DFT results

compound, method, interface energy [J/m²]
Nb₆C₅ on a ZnS (110) substrate, r2SCAN, 0.85
"Hf3Si2 on Si(111), with segregated Ge", r2SCAN, 1.02
"ErSi on a Si (110) substrate, with segregated Hf", r2SCAN, 0.65
Pt₃In on a Ge (111) substrate, r2SCAN, -1.14
SrVO₃ on a GaN (0001) substrate, r2SCAN, -0.20
C₄₉-TiSi₂ on a Ga₂AsP (110) substrate, r2SCAN, 0.91
Be on a ZnO (10-10) substrate, r2SCAN, -1.91
C49-TiSi2 on diamond(110), r2SCAN, 3.35
WGe₂ on a H-terminated diamond (001) substrate, r2SCAN, 1.36
ZrSi on InAlAs2(001), r2SCAN, 0.56
MoNi₃ on an AlGaN₂ (0001) substrate, r2SCAN, 2.07
ScIr on a β-Ga₂O₃ (001) substrate, r2SCAN, -1.73
ScPt₃ on a Ge (001) substrate, r2SCAN, 0.21
"α-FeSi₂ on a Si (110) substrate, with segregated Pt", r2SCAN, 0.74
Re on CdS(10-10), r2SCAN, 1.26
NiAs2 on 6H-SiC(000-1), r2SCAN, 1.80